Simulation summary

amorphous In-Ga-Zn oxide (In:Ga:Zn = 3:2:1), In atom (with a share of the trapped electrons; neighbours O at 2.14, 2.19, 2.20 and 2.29 Å; nearest metal Ga at 2.58 Å; 1.57 Å from the defect) at an O vacancy (charge 0; the missing O was bonded to 1 In, 2 Ga and 1 Zn; nearest metals In at 1.6 Å, Ga at 1.6 Å, Ga at 2.7 Å, Zn at 3.1 Å and Ga at 3.2 Å) | HSE06 ΔSCF on r2SCAN geometries (remark: not checked against measurements; a learned potential made the glass; the structure isn't a minimum in HSE06) | In 3d core-level binding energy shift relative to the In average in the defect-free film -0.44 eV
amorphous In-Ga-O with In:Ga = 1:1, In atom (with a share of the trapped electrons; neighbours O at 2.17, 2.18, 2.18 and 2.24 Å; nearest metal Ga at 3.09 Å; 1.96 Å from the defect) at an O vacancy (charge 0; the missing O was bonded to 3 In and 1 Ga; nearest metals Ga at 1.5 Å, In at 2.0 Å, In at 2.4 Å, In at 2.5 Å and Ga at 3.5 Å) | HSE06 ΔSCF on r2SCAN geometries (remark: not checked against measurements; a learned potential made the glass) | In 3d core-level binding energy shift relative to the In average in the defect-free film -0.38 eV
amorphous In-Ga oxide (In:Ga = 2:1), In atom (neighbours O at 2.09, 2.11, 2.15, 2.16, 2.24 and 2.34 Å; nearest metal Ga at 3.10 Å), defect-free, quenched sample 5 | LAK ΔSCF on r2SCAN geometries (remark: not checked against measurements; a learned potential made the glass) | In 3d core-level binding energy shift relative to the In average in the defect-free film -0.30 eV
amorphous InGaZnO4 of low density (4.75 g/cm³), In atom (with a share of the trapped electrons; neighbours O at 2.11, 2.13 and 2.13 Å; nearest metal Ga at 2.63 Å; 1.46 Å from the defect) at an O vacancy (charge 0; the missing O was bonded to 2 In and 1 Ga; nearest metals In at 1.5 Å, Ga at 1.7 Å, Zn at 2.5 Å, In at 2.7 Å and Ga at 3.0 Å) | LAK ΔSCF on r2SCAN geometries (remark: not checked against measurements; a learned potential made the glass; includes a lasting rearrangement of the glass) | In 3d core-level binding energy shift relative to the In average in the defect-free film -0.02 eV
a-InGaZnO (In:Ga:Zn = 2:1:1), metal with a share of the trapped electrons at an O vacancy (charge 0) | HSE06 ΔSCF on r2SCAN geometries (remark: not checked against measurements; a learned potential made the glass; some sites may ionize in a larger cell; some sites include a lasting rearrangement of the glass) | mean In 3d core-level binding-energy shift over 35 In sites (relative to the In mean in the defect-free film) -0.33 eV | lowest In 3d binding energy shift among 35 In sites with respect to the In average in the defect-free film -1.03 eV | In 3d BE shift vs. the defect-free film's In mean (highest of 35 sites occupied by In) 0.13 eV | In 3d binding energy shift scatter (1σ, 35 sites where the selected atom is In) 0.27 eV | mean In 3d core-level binding-energy shift over the 20 sites bonded to 4 O (relative to the In mean in the defect-free film) -0.28 eV
amorphous In-Zn-O with In:Zn = 1:1, In atom (neighbours O at 2.09, 2.11, 2.22, 2.25, 2.27 and 2.47 Å; nearest metal Zn at 3.12 Å; 3.2 Å from the defect) at interstitial H (charge +1; as a hydroxyl; nearest metals In at 2.6 Å, Zn at 2.6 Å, In at 2.6 Å, In at 2.7 Å and In at 3.2 Å) | r2SCAN ΔSCF (remark: not checked against measurements; a learned potential made the glass; without the cell's charged background, about 0.2 eV higher per unit of positive charge) | In 3d core-level binding energy shift relative to the In average in the defect-free film 0.18 eV
amorphous form of In<sub>2</sub>O<sub>3</sub>, In atom (with a share of the trapped electrons; neighbours O at 2.14, 2.17 and 2.18 Å; H at 2.08 Å; nearest metal In at 2.85 Å; 1.69 Å from the defect) at an O vacancy holding one H (charge -1; as H on metal; the missing O was bonded to 3 In; nearest metals In at 1.7 Å, In at 1.9 Å, In at 2.2 Å, In at 3.3 Å and In at 3.7 Å) | HSE06 ΔSCF on r2SCAN geometries (remark: not checked against measurements; a learned potential made the glass; the structure isn't a minimum in HSE06; it may ionize in a larger cell; metals trap two of the electrons, and in HSE06 such forms are almost never as stable as charge +1; without the cell's charged background, about 0.2 eV higher per unit of positive charge) | In 3d core-level binding energy shift relative to the In average in the defect-free film -0.21 eV
a-InGaZnO (In:Ga:Zn = 2:3:1), nearest metal to an H on metal at an O vacancy holding two H (charge 0) | r2SCAN ΔSCF (remark: not checked against measurements; a learned potential made the glass; some sites include a lasting rearrangement of the glass) | In 3d BE shift vs. the defect-free film's In mean (highest of 5 sites occupied by In) 0.19 eV | In 3d binding energy shift scatter (1σ, 5 sites where the selected atom is In) 0.16 eV
amorphous In-Ga-O with In:Ga = 1:2, In atom (with a share of the trapped electrons; neighbours O at 2.12, 2.18, 2.20 and 2.26 Å; nearest metal In at 2.92 Å; 3.71 Å from the defect) at interstitial H (charge -1; as a hydroxyl; nearest metals In at 2.5 Å, In at 2.5 Å, In at 2.5 Å, Ga at 2.9 Å and Ga at 3.1 Å) | LAK ΔSCF on r2SCAN geometries (remark: not checked against measurements; a learned potential made the glass; metals trap two of the electrons, and in HSE06 such forms are almost never as stable as charge +1; includes a lasting rearrangement of the glass; without the cell's charged background, about 0.2 eV higher per unit of positive charge) | In 3d core-level binding energy shift relative to the In average in the defect-free film -0.32 eV
amorphous In-Ga-O with In:Ga = 1:5, In atom (with a share of the trapped electrons; neighbours O at 2.12, 2.13, 2.13 and 2.51 Å; nearest metal Ga at 2.53 Å; 3.01 Å from the defect) at interstitial H (charge -1; as a hydroxyl; nearest metals Ga at 2.2 Å, Ga at 2.4 Å, In at 2.7 Å, In at 3.0 Å and Ga at 3.2 Å) | r2SCAN ΔSCF (remark: not checked against measurements; a learned potential made the glass; metals trap two of the electrons, and in HSE06 such forms are almost never as stable as charge +1; includes a lasting rearrangement of the glass; without the cell's charged background, about 0.2 eV higher per unit of positive charge) | In 3d core-level binding energy shift relative to the In average in the defect-free film -0.07 eV
amorphous InGa<sub>3</sub>Zn<sub>2</sub>O<sub>8</sub> with an amorphous Al<sub>2</sub>O<sub>3</sub> overlayer, In atom (bonded to 6 O at 2.07 to 2.43 Å; bonded to the added O; 5.6 Å into the amorphous InGa3Zn2O8 from the other interface) at interstitial O (charge 0; 6.4 Å into the amorphous InGa3Zn2O8 from the interface) in a stack | HSE06 ΔSCF (remark: atoms' shifts narrowly missed their lab check; one small model of the interface; includes a wider rearrangement of the stack; atoms move off their sites) | XPS binding-energy shift of In 3d from the same atom's defect-free value 0.12 eV
a-InGaZnO (In:Ga:Zn = 1:3:6), In atom (with a share of the trapped electrons; neighbours O at 2.15, 2.25, 2.27 and 2.55 Å; nearest metal Zn at 2.73 Å; 1.64 Å from the defect) at an O vacancy with one H 3.6 Å away (charge -1; as H on metal; the missing O was bonded to 4 Zn; the metals nearest to the vacant site are Zn at 1.6 Å, In at 1.6 Å, Zn at 1.9 Å, Zn at 3.3 Å and Zn at 3.5 Å) | HSE06 ΔSCF on r2SCAN geometries (remark: not checked against measurements; a learned potential made the glass; metals trap two of the electrons, and in HSE06 such forms are almost never as stable as charge +1; without the cell's charged background, about 0.2 eV higher per unit of positive charge) | In 3d core-level binding energy shift relative to the In average in the defect-free film -0.22 eV
amorphous In-Zn oxide (In:Zn = 2:1), In atom (neighbours O at 2.12, 2.14, 2.15, 2.18, 2.22 and 2.37 Å; nearest metal Zn at 2.88 Å), defect-free, quenched sample 4 | LAK ΔSCF on r2SCAN geometries (remark: not checked against measurements; a learned potential made the glass) | In 3d core-level binding energy shift relative to the In average in the defect-free film -0.23 eV
a-InGaZnO (In:Ga:Zn = 2:1:2), In atom (with a share of the trapped electrons; neighbours O at 2.16, 2.25, 2.28 and 2.31 Å; nearest metal Zn at 3.08 Å; 3.91 Å from the defect) at interstitial H (charge -1; as a hydroxyl; nearest metals In at 2.6 Å, In at 2.7 Å, Ga at 2.7 Å, In at 2.8 Å and In at 3.0 Å) | LAK ΔSCF on r2SCAN geometries (remark: not checked against measurements; a learned potential made the glass; it may ionize in a larger cell; metals trap two of the electrons, and in HSE06 such forms are almost never as stable as charge +1; includes a lasting rearrangement of the glass; without the cell's charged background, about 0.2 eV higher per unit of positive charge) | In 3d core-level binding energy shift relative to the In average in the defect-free film -0.69 eV
a-InGaZnO (In:Ga:Zn = 3:1:1), In atom (with a share of the trapped electrons; neighbours O at 2.09, 2.12 and 2.22 Å; nearest metal Ga at 2.74 Å; 1.74 Å from the defect) at an O vacancy with one H 3.6 Å away (charge -1; as H on metal; the missing O was bonded to 3 In; the metals nearest to the vacant site are Ga at 1.7 Å, In at 1.7 Å, In at 2.3 Å, In at 3.1 Å and In at 3.1 Å) | LAK ΔSCF on r2SCAN geometries (remark: not checked against measurements; a learned potential made the glass; it may ionize in a larger cell; metals trap two of the electrons, and in HSE06 such forms are almost never as stable as charge +1; without the cell's charged background, about 0.2 eV higher per unit of positive charge) | In 3d core-level binding energy shift relative to the In average in the defect-free film -0.37 eV
amorphous In-Ga-O with In:Ga = 3:1, In atom (neighbours O at 2.09, 2.09, 2.18, 2.26, 2.28 and 2.32 Å; nearest metal Ga at 3.03 Å; 2.67 Å from the defect) at an O vacancy (charge +2; the missing O was bonded to 2 In and 2 Ga; nearest metals Ga at 2.0 Å, Ga at 2.1 Å, In at 2.6 Å, In at 2.7 Å and In at 3.6 Å) | LAK ΔSCF on r2SCAN geometries (remark: not checked against measurements; a learned potential made the glass; without the cell's charged background, about 0.2 eV higher per unit of positive charge) | In 3d core-level binding energy shift relative to the In average in the defect-free film 0.17 eV
amorphous In-Zn oxide (In:Zn = 5:1), In atom (with a share of the trapped electrons; neighbours O at 2.19, 2.21, 2.22, 2.49 and 2.55 Å; nearest metal In at 2.81 Å; 3.54 Å from the defect) at interstitial H (charge -1; as a hydroxyl; nearest metals Zn at 2.4 Å, In at 2.6 Å, In at 2.9 Å, In at 3.0 Å and In at 3.0 Å) | LAK ΔSCF on r2SCAN geometries (remark: not checked against measurements; a learned potential made the glass; the structure isn't a minimum in HSE06; it may ionize in a larger cell; metals trap two of the electrons, and in HSE06 such forms are almost never as stable as charge +1; includes a lasting rearrangement of the glass; without the cell's charged background, about 0.2 eV higher per unit of positive charge) | In 3d core-level binding energy shift relative to the In average in the defect-free film -0.29 eV
a-InGaZnO (In:Ga:Zn = 5:1:6), In atom (neighbours O at 2.05, 2.11, 2.12, 2.22 and 2.26 Å; nearest metal Zn at 3.01 Å; 2.66 Å from the defect) at interstitial H (charge +1; as a hydroxyl; nearest metals Ga at 2.6 Å, In at 2.7 Å, In at 2.8 Å, In at 2.9 Å and Zn at 3.3 Å) | r2SCAN ΔSCF (remark: not checked against measurements; a learned potential made the glass; without the cell's charged background, about 0.2 eV higher per unit of positive charge) | In 3d core-level binding energy shift relative to the In average in the defect-free film 0.51 eV
a-InGaZnO (In:Ga:Zn = 5:1:3), In atom (with a share of the trapped electrons; neighbours O at 2.15, 2.18, 2.18 and 2.22 Å; nearest metal In at 2.90 Å; 1.77 Å from the defect) at an O vacancy holding one H (charge -1; as H on metal; the missing O was bonded to 4 In; nearest metals In at 1.7 Å, In at 1.8 Å, In at 2.2 Å, In at 2.4 Å and Zn at 3.2 Å) | LAK ΔSCF on r2SCAN geometries (remark: not checked against measurements; a learned potential made the glass; it may ionize in a larger cell; metals trap two of the electrons, and in HSE06 such forms are almost never as stable as charge +1; without the cell's charged background, about 0.2 eV higher per unit of positive charge) | In 3d core-level binding energy shift relative to the In average in the defect-free film -0.30 eV
amorphous InGa<sub>3</sub>Zn<sub>2</sub>O<sub>8</sub> with an amorphous HfO<sub>2</sub> overlayer, In atom (bonded to 6 O at 2.09 to 2.41 Å; 3.0 Å from the defect's centre; 2.0 Å into the amorphous InGa3Zn2O8 from the interface) at a Ga vacancy with added H (charge -2; 3.0 Å into the amorphous InGa3Zn2O8 from the interface) in a stack | HSE06 ΔSCF (remark: atoms' shifts narrowly missed their lab check; one small model of the interface; includes a wider rearrangement of the stack; an unsure alignment) | In 3d chemical shift from the average binding energy in the bulk-like region of the amorphous InGa<sub>3</sub>Zn<sub>2</sub>O<sub>8</sub> in the absence of the defect -0.44 eV
amorphous In-Zn-O with In:Zn = 1:2, metal with a share of the trapped electrons at interstitial H (charge -1; with two electrons trapped on metals) | LAK ΔSCF on r2SCAN geometries (remark: not checked against measurements; a learned potential made the glass; without the cell's charged background, about 0.2 eV higher per unit of positive charge; most sites may ionize in a larger cell; most sites include a lasting rearrangement of the glass; most sites are probably less stable than at charge +1) | mean In 3d core-level binding-energy shift over 32 In sites (relative to the In mean in the defect-free film) -0.39 eV | lowest In 3d binding energy shift among 32 In sites with respect to the In average in the defect-free film -0.98 eV | In 3d BE shift vs. the defect-free film's In mean (highest of 32 sites occupied by In) 0.30 eV | mean In 3d core-level binding-energy shift over the 12 sites bonded to 3 O (relative to the In mean in the defect-free film) -0.30 eV | mean In 3d core-level binding-energy shift over the 16 sites bonded to 4 O (relative to the In mean in the defect-free film) -0.48 eV | mean In 3d core-level binding-energy shift over the 4 sites bonded to 5 O (relative to the In mean in the defect-free film) -0.34 eV
amorphous InGaZnO<sub>4</sub> with an amorphous SiO<sub>2</sub> overlayer, In atom (bonded to 5 O at 2.02 to 2.15 Å; 4.2 Å from the defect's centre; 4.7 Å into the amorphous InGaZnO4 from the interface) at interstitial O (charge +1; spin moment 1 μB; 2.7 Å into the amorphous InGaZnO4 from the interface) in a stack | r2SCAN ΔSCF on HSE06 geometries (remark: atoms' shifts narrowly missed their lab check; one small model of the interface; the mean of any spin-split line; includes a wider rearrangement of the stack) | In 3d chemical shift from the average binding energy in the bulk-like region of the amorphous InGaZnO<sub>4</sub> in the absence of the defect 0.02 eV
amorphous In-Zn oxide (In:Zn = 1:3), In atom (with a share of the trapped electrons; neighbours O at 2.14, 2.18, 2.26 and 2.41 Å; nearest metal In at 2.93 Å; 2.09 Å from the defect) at an O vacancy (charge 0; the missing O was bonded to 2 In and 1 Zn; nearest metals In at 2.0 Å, In at 2.1 Å, Zn at 2.6 Å, Zn at 2.8 Å and Zn at 3.4 Å) | HSE06 ΔSCF on r2SCAN geometries (remark: not checked against measurements; a learned potential made the glass; it may ionize in a larger cell) | In 3d core-level binding energy shift relative to the In average in the defect-free film -0.62 eV
monoclinic HfO<sub>2</sub>, (Sn<sub>Hf</sub>–In<sub>Hf</sub>) defect complex, charge -1, atom: In with 7 O at 2.10 to 2.39 Å, part of the defect | HSE06 ΔSCF on r2SCAN geometries (remark: such values missed their lab check, which had only other elements) | In 3d core-level shift with respect to In_Hf in the -1 charge state 0.02 eV
a-InGaZnO (In:Ga:Zn = 2:1:3), In atom (neighbours O at 2.11, 2.11, 2.13, 2.17, 2.20 and 2.31 Å; nearest metal Zn at 2.95 Å), sample 4, generated by quenching, no defect introduced | LAK ΔSCF on r2SCAN geometries (remark: not checked against measurements; a learned potential made the glass) | In 3d core-level binding energy shift relative to the In average in the defect-free film -0.71 eV
a-InGaZnO (In:Ga:Zn = 10:1:1), In atom (neighbours O at 1.99, 2.05, 2.06 and 2.07 Å; nearest metal Zn at 3.15 Å; 2.17 Å from the defect) at an O vacancy (charge +2; the missing O was bonded to 4 In; nearest metals In at 2.0 Å, In at 2.2 Å, In at 2.3 Å, In at 2.3 Å and Ga at 3.4 Å) | HSE06 ΔSCF on r2SCAN geometries (remark: not checked against measurements; a learned potential made the glass; without the cell's charged background, about 0.2 eV higher per unit of positive charge) | In 3d core-level binding energy shift relative to the In average in the defect-free film 0.13 eV
a-InGaZnO (In:Ga:Zn = 3:1:2), metal with a share of the trapped electrons at an O vacancy (charge 0) | LAK ΔSCF on r2SCAN geometries (remark: not checked against measurements; a learned potential made the glass; some sites may ionize in a larger cell; some sites include a lasting rearrangement of the glass) | mean In 3d core-level binding-energy shift over the 11 sites bonded to 5 O (relative to the In mean in the defect-free film) -0.32 eV
cubic InP [F-43m], Cd<sub>In</sub> defect, charge -1, atom: In with 4 P at 2.53 to 2.57 Å, 4.2 Å from the defect | HSE06 ΔSCF on r2SCAN geometries (remark: such values missed their lab check, which had only other elements; one k-point can split like atoms by about 0.3 eV) | ΔBE(In 3d) vs. defect-free bulk -0.30 eV